DFT results

Y₃AlO₆ [Cmc2₁]
functional: DFT (r2SCAN)
mass density: 4.96 g/cm³
formation energy ΔE_cp relative to the most competing phases: 15 meV per atom
cohesive energy of the solid: 7.04 eV/atom